DFT results

crystal, space group, system, theory, remark, result
NiCo, R-3m, -, r²SCAN, doubtful: it includes the strain energy of another functional's geometry, energy relative to the P2/m phase 8.80 meV atom⁻¹
Pb2CGe, R3m, -, revPBE, -, volume 26.6 Å³/atom
ZnCdTe2, R3m, -3.6% isotropic strain within the (0001) plane, bond-order (force field), -, volume 29.3 Å³/atom
Pb5MgSe3Te3, P3m1, -, HSEsol, -, "calculated direct gap Eg,dir 1.499 eV"
CuFeRe2, Pmm2, -2.4% strain applied along the [001] axis, MACE-MPA-0 (machine-learned potential), -, energy difference ΔE with respect to the unstrained lattice 5.530 meV atom⁻¹; uniaxial stress (tension positive) -5.365 GPa
GaBi2SbTe6, -, "two-dimensional (2D) nanosheet, at the lattice parameters of Bi2InSbTe6", PW91, doubtful, ionization potential 5.12 eV
In3YN4, Cmmm, -, GGA-PBE, -, theoretical density 7.562 g cm⁻³; mean NN distance 2.347 Å; a-axis length 6.697 Å; lattice parameter b 9.448 Å; unit-cell parameter c 3.397 Å; mean distance d_avg of the 6 nearest atoms from the In site 2.371 Å
NiCoFe2, P4/mmm, -, GGA-PBE, -, D(E) averaged from about 0.2 eV below to about 0.2 eV above EF 1.161 states/eV per atom; Fermi velocity averaged over the Fermi surface 2.423 10⁵ m/s; spin polarization P close to the Fermi level -75.27 %; largest local magnetic moment (spin contribution) 2.711 μ_B